Computed values

In2Ga4PSb5 (P3m1) by DFT-LDA → formation energy per atom -0.1 eV atom⁻¹
tetragonal AgCu (P4/nmm, tetragonal) by DFT (PBEsol) → formation energy per atom 0.1 eV atom⁻¹